Computed values

TlGdSe2 (Fd-3m); r²SCAN; E_form -1.55 eV per atom
AcB6 (Pm-3m); revTPSS; volume 10.4 A^3/atom
Co4Si9Th7 (P-6); r²SCAN; calculated bandgap energy 0.00 eV
C18MgSi17Ta36 (P-6m2); r²SCAN; crystal density 12.12 g/cm^3; ΔE vs. competing phases 88 meV atom⁻¹; cohesive energy (E_coh) 7.56 eV per atom; D(EF) 0.28 per eV per atom
Pt11Rh14Sn3 (C2/m); r²SCAN; crystal density 15.62 g/cm^3; cohesive energy (E_coh) 5.42 eV per atom; D(EF) 1.235 per eV per atom
B4Pt9Re3 (P-62m), (0001)-oriented surface; r²SCAN; surface energy σ 1.35 J m-2
Ca3Lu4O9 (C2/m); r²SCAN; magnetic moment 0.00 μB per atom
Cl5Cs3CuLi (Pnma); HSE; calculated bandgap energy 4.63 eV
Cs2HgSe4Sn (P2/c); r2SCAN+rVV10; crystal density 5.17 g/cm^3; ΔE vs. competing phases 23 meV atom⁻¹; cohesive energy (E_coh) 2.95 eV per atom
InPaPt2 (Pnma); r²SCAN; E_form -0.77 eV per atom
Ac2Pd6Si (P-3m1); r²SCAN; crystal density 10.48 g/cm^3; ΔE vs. competing phases 56 meV atom⁻¹; cohesive energy (E_coh) 4.84 eV per atom; D(EF) 0.66 per eV per atom
Hf6SnO13 (P-1); r²SCAN; E_form -3.51 eV per atom